At the DFT-PBEsol level, Si randomly substituted for Al in NiAl (No. 221) (50% of Al sites, equivalent to 25.0 per 100 total lattice sites) shows an RMS atomic displacement from lattice sites of 0.11 Å and a maximum principal strain of any cell against the equal-volume ideal crystal, uncertainty up to 2 percentage points of 0.6 %.